{"formula": "the reaction Rh(MeCp)(chd)* → Rh(cyclo[CH2CHCHCHCHCH])(MeCp)* + H* on Rh(111) precovered with 10.2 H per nm²", "case": "1.57 nm² cell, chd: 1,3-cyclohexadiene", "xc": "harmonic transition-state theory on RPBE//rev-vdW-DF2", "remark": "any barrier to entering the layer is left out; may be too fast, as any rise to the separated fragments isn't counted", "log10 of the reactive sticking probability at 300 °C, assuming no blocking by the layer": -15.3}
{"formula": "H₂* → 2 H* on Al-terminated Al₃Ta(110) with 8.6 Cl atoms per nm² preadsorbed", "case": "supercell area of 1.4 nm²", "xc": "harmonic transition-state theory on optB88-vdW//rev-vdW-DF2", "remark": "the same calculation in rev-vdW-DF2 missed its lab check on clean surfaces' barriers; the layer has a lower arrangement that the search missed; the surface itself rearranges; may include a further rebuilding of the surface; the saddle is mainly another motion than the bond's breaking", "log10 of the reactive sticking probability at 300 °C, assuming no blocking by the layer": -7.8}
{"formula": "the reaction HI* → H* + I* on Ir(111) precovered with 2.5 Me-amd per nm²", "case": "1.61 nm² cell, Me-amd: N,N'-dimethylacetamidinate", "xc": "harmonic transition-state theory on rev-vdW-DF2", "remark": "this method missed its lab check on clean surfaces' barriers; any barrier to entering the layer is left out; the saddle is mainly another motion than the bond's breaking", "log10 of the reactive sticking probability at 300 °C, assuming no blocking by the layer": 0.0}
{"formula": "surface reaction Al(N(CH₃)₂)3(a) → Al(N(CH₃)₂)2(a) + N(CH₃)₂(a) on Al/Ni-terminated NiAl(110) with a preadsorbed CO density of 8.5 nm⁻²", "case": "supercell area of 1.64 nm²", "xc": "harmonic transition-state theory on RPBE//rev-vdW-DF2", "remark": "the surface itself rearranges; any barrier to entering the layer is left out; may be too fast, as any rise to the separated fragments isn't counted", "log10 of the reactive sticking probability at 300 °C, assuming no blocking by the layer": -31.0}
{"formula": "the reaction CH3OH* → CH3* + OH* on Ru(10-15) precovered with 2.2 tmm per nm²", "case": "1.35 nm² cell, tmm: trimethylenemethane", "xc": "harmonic transition-state theory on RPBE//rev-vdW-DF2", "remark": "the layer has a lower arrangement that the search missed; counts from the reactant's rearranged layer; the search may have missed a lower arrangement of the layer", "log10 of the reactive sticking probability at 300 °C, assuming no blocking by the layer": -16.4}
{"formula": "the reaction Si2Cl6* → 2 SiCl3* on Si-terminated tetragonal MoSi2(112) precovered with 9.7 O per nm²", "case": "1.24 nm² cell", "xc": "harmonic transition-state theory on r2SCAN+rVV10//rev-vdW-DF2", "remark": "the same calculation in rev-vdW-DF2 missed its lab check on clean surfaces' barriers; the surface itself rearranges; counts from the reactant's rearranged layer; the top may be too high, as its layer is in a higher form than the reactant's; the search may have missed a lower arrangement of the layer; may include a further rebuilding of the surface; a lower path may have been missed; only an estimate, as no saddle converged; may be too fast, as any rise to the separated fragments isn't counted", "log10 of the reactive sticking probability at 300 °C, assuming no blocking by the layer": -21.0}
{"formula": "the reaction SiCl4* → SiCl3* + Cl* on Si-terminated MnP-type RhSi(011) (axes b < a < c) precovered with 3.8 PF3 per nm²", "case": "1.58 nm² cell", "xc": "harmonic transition-state theory on RPBE//rev-vdW-DF2", "remark": "may be too fast, as any rise to the separated fragments isn't counted", "log10 of the reactive sticking probability at 300 °C, assuming no blocking by the layer": -27.0}
{"formula": "the reaction HCOOH* → HCOO* + H* on Mo(110) precovered with 3.6 PF3 per nm²", "case": "1.12 nm² cell", "xc": "harmonic transition-state theory on RPBE//rev-vdW-DF2", "remark": "any barrier to entering the layer is left out", "log10 of the reactive sticking probability at 300 °C, assuming no blocking by the layer": -2.9}
{"formula": "the reaction Ti(N(CH3)2)2Cl2* → Ti(CH3NCH2)(N(CH3)2)Cl2* + H* on Al-terminated Al3Ti(110) precovered with 17.1 H per nm²", "case": "1.4 nm² cell", "xc": "harmonic transition-state theory on optB88-vdW//rev-vdW-DF2", "remark": "the same calculation in rev-vdW-DF2 missed its lab check on clean surfaces' barriers; the barrier may be far too high, as the path may not begin at the reactant's lowest pose; the layer rearranges into a higher form than its reference, and a lower one may exist; the search may have missed a lower arrangement of the layer; the barrier may be too low, as DFT didn't follow the whole path; may be too fast, as any rise to the separated fragments isn't counted", "log10 of the reactive sticking probability at 300 °C, assuming no blocking by the layer": -5.1}
{"formula": "surface reaction NH₃(ads) → NH₂(ads) + H(ads) on Al/Co-terminated CoAl(110) initially covered with AlCl at 6.6 per nm²", "case": "supercell area of 0.91 nm²", "xc": "harmonic transition-state theory on optB88-vdW//rev-vdW-DF2", "remark": "the same calculation in rev-vdW-DF2 missed its lab check on clean surfaces' barriers; any barrier to entering the layer is left out", "log10 of the reactive sticking probability at 300 °C, assuming no blocking by the layer": -5.0}
{"formula": "the reaction SiH2Cl2* → SiHCl2* + H* on Si-terminated tetragonal WSi2(112) precovered with 4.8 CH3 per nm²", "case": "1.24 nm² cell", "xc": "harmonic transition-state theory on RPBE//rev-vdW-DF2", "remark": "the surface itself rearranges; the saddle is mainly another motion than the bond's breaking", "log10 of the reactive sticking probability at 300 °C, assuming no blocking by the layer": -22.2}
{"formula": "NbI₅* dissociation into NbI₄* and I* on Si-terminated NbSi₂(10-12) with 7.8 preadsorbed Cl atoms per nm²", "case": "supercell area of 1.53 nm²", "xc": "harmonic transition-state theory on RPBE//rev-vdW-DF2", "remark": "the layer has a lower arrangement that the search missed; the surface itself rearranges; counts from the reactant's rearranged layer; the top may be too high, as its layer is in a higher form than the reactant's; any barrier to entering the layer is left out; no saddle, as the path falls straight to the products; may be too fast, as any rise to the separated fragments isn't counted", "log10 of the reactive sticking probability at 300 °C, assuming no blocking by the layer": -12.4}
{"formula": "reaction CoCp2* → Co(cyclo[CCHCHCHCH])(Cp)* + H* on Co/Si-terminated CoSi(100) precovered with 6.4 Cl per nm²", "case": "supercell area of 1.56 nm²", "xc": "harmonic transition-state theory on r2SCAN+rVV10//rev-vdW-DF2", "remark": "the same calculation in rev-vdW-DF2 missed its lab check on clean surfaces' barriers; any barrier to entering the layer is left out; the slab's lower magnetic state isn't used; may be too fast, as any rise to the separated fragments isn't counted", "log10 of the reactive sticking probability at 300 °C, assuming no blocking by the layer": 0.0}
{"formula": "step HF* → F* + H* on the Si-terminated TaSi₂(10-12) surface with a F precoverage of 19.6 nm⁻²", "case": "supercell area of 1.53 nm²", "xc": "harmonic transition-state theory on rev-vdW-DF2", "remark": "this method missed its lab check on clean surfaces' barriers; the layer has a lower arrangement that the search missed; the surface itself rearranges; counts from the reactant's rearranged layer; the top may be too high, as its layer is in a higher form than the reactant's; may include a further rebuilding of the surface; a lower path, on which other bonds change too, may exist", "log10 of the reactive sticking probability at 300 °C, assuming no blocking by the layer": -16.5}
{"formula": "reaction Ni(dmap)2* → Ni(CH3N(CH3)CH2C(CH3)O)(dmap)* + H* on Ni/Si-terminated NiSi(111) precovered with 2.6 N(CH3)2 per nm²", "case": "1.54 nm² cell, dmap: 1-dimethylamino-2-propoxide", "xc": "harmonic transition-state theory on r2SCAN+rVV10//rev-vdW-DF2", "remark": "the same calculation in rev-vdW-DF2 missed its lab check on clean surfaces' barriers; the layer rearranges into a higher form than its reference, and a lower one may exist; a lower path, on which other bonds change too, may exist; any barrier to entering the layer is left out; may be too fast, as any rise to the separated fragments isn't counted", "log10 of the reactive sticking probability at 300 °C, assuming no blocking by the layer": 0.0}
{"formula": "SiCl₄* dissociation into SiCl₃* and Cl* on Si-terminated Mo₃Si(110) with 16.3 preadsorbed O atoms per nm²", "case": "supercell area of 1.35 nm²", "xc": "harmonic transition-state theory on RPBE//rev-vdW-DF2", "remark": "the barrier may be too high, as the path starts above the reactants' lowest state; the surface itself rearranges; counts from the reactant's rearranged layer; the top may be too high, as its layer is in a higher form than the reactant's; the search may have missed a lower arrangement of the layer; may include a further rebuilding of the surface; the barrier may be too low, as DFT didn't follow the whole path; a lower path may have been missed; may be too fast, as any rise to the separated fragments isn't counted", "log10 of the reactive sticking probability at 300 °C, assuming no blocking by the layer": -21.4}
{"formula": "dissociation of adsorbed Co(CO)₄ into adsorbed Co(CO)₃ and CO on Si-terminated CoSi₂(111) with 5.4 preadsorbed I atoms per nm²", "case": "supercell area of 1.12 nm²", "xc": "harmonic transition-state theory on RPBE//rev-vdW-DF2", "remark": "the barrier may be too high, as the path starts above the reactants' lowest state; may be too fast, as any rise to the separated fragments isn't counted", "log10 of the reactive sticking probability at 300 °C, assuming no blocking by the layer": -21.3}
{"formula": "reaction Ru(Me-amd)2(CO)2* → Ru(Me-amd)2(CO)* + CO* on Al-terminated RuAl(100) precovered with 22.3 Ru per nm²", "case": "1.61 nm² cell, Me-amd: N,N'-dimethylacetamidinate", "xc": "harmonic transition-state theory on rev-vdW-DF2", "remark": "this method missed its lab check on clean surfaces' barriers; the program warned about an electronic state; the search may have missed a lower arrangement of the layer; may be too fast, as any rise to the separated fragments isn't counted", "log10 of the reaction probability per incident gas molecule at 300 °C": 0.0}
{"formula": "elementary step Al(CH₃)₂Cl* → Al(CH₃)Cl* + CH₃* on the Al/Sc termination of Al₃Sc(111) in the presence of 10.3 preadsorbed Sc atoms/nm²", "case": "supercell area of 1.16 nm²", "xc": "harmonic transition-state theory on RPBE//rev-vdW-DF2", "remark": "the barrier may be too high, as the path starts above the reactants' lowest state; may be too fast, as any rise to the separated fragments isn't counted", "log10 of the reaction probability per incident gas molecule at 300 °C": 0.0}
{"formula": "Co(CO)₃(NO)* → Co(CO)₂(NO)* + CO* on Co(0001)", "xc": "harmonic transition-state theory on RPBE//rev-vdW-DF2", "remark": "the barrier may be far too high, as the top wasn't joined to the reactant; it probably has a faster way to split; no saddle, as the path falls straight to the products", "log10 of the reaction probability per incident gas molecule at 300 °C": -6.1}
{"formula": "reaction SiH₃N(CH₃)₂* → SiH₂N(CH₃)₂* + H* on Ni-terminated δ-Ni₂Si(100) (axes b < a < c) precovered with 2.9 PF₃ per nm²", "case": "supercell area of 1.05 nm²", "xc": "harmonic transition-state theory on RPBE//rev-vdW-DF2", "remark": "the layer rearranges into a higher form than its reference, and a lower one may exist; may be too fast, as any rise to the separated fragments isn't counted", "log10 of the reactive sticking probability at 300 °C, assuming no blocking by the layer": -2.1}
{"formula": "RuCl₄* → RuCl₃* + Cl* on Ru/Si-terminated RuSi(110) (CsCl-type) with 4.1 I per nm² already adsorbed", "case": "supercell area of 0.97 nm²", "xc": "harmonic transition-state theory on rev-vdW-DF2", "remark": "this method missed its lab check on clean surfaces' barriers; the saddle has no imaginary mode on a rigid slab; the layer rearranges into a higher form than its reference, and a lower one may exist; may be too fast, as any rise to the separated fragments isn't counted", "log10 of the reactive sticking probability at 300 °C, assuming no blocking by the layer": 0.0}
{"formula": "SiH₄* scission to SiH₃* + H* on Si-terminated PtSi (011) (axis convention b < a < c) precovered by 5.7 F nm⁻²", "case": "supercell area of 1.58 nm²", "xc": "harmonic transition-state theory on RPBE//rev-vdW-DF2", "remark": "the layer has a lower arrangement that the search missed; the surface itself rearranges; counts from the reactant's rearranged layer; any barrier to entering the layer is left out", "log10 of the reactive sticking probability at 300 °C, assuming no blocking by the layer": -11.8}
{"formula": "reaction Cu(P(CH3)3)(acac)* → Cu(acac)* + P(CH3)3* on Al-terminated θ-CuAl2(001) precovered with 16.4 H per nm²", "case": "1.83 nm² cell, acac: acetylacetonate", "xc": "harmonic transition-state theory on RPBE//rev-vdW-DF2", "remark": "the saddle has no imaginary mode on a rigid slab; the surface itself rearranges; the layer rearranges into a higher form than its reference, and a lower one may exist; may include a further rebuilding of the surface; may be too fast, as any rise to the separated fragments isn't counted", "log10 of the reactive sticking probability at 300 °C, assuming no blocking by the layer": -25.9}